r2SCAN meta-GGA predicts that Ca₇FeTe₈ (P3m1) has a net magnetic moment of 0.00 μB per atom.
r2SCAN meta-GGA gives Zr₅Sn₃ (P6₃/mcm) a net magnetic moment of 0.00 μB per atom.
DFT (PBE) predicts that Sc₂MgGa₂ (P4/mbm) has a net magnetic moment of 0.00 μB per atom.
r2SCAN meta-GGA predicts that LiNbN₂ (I4₁/amd) has a net magnetic moment of 0.00 μB per atom.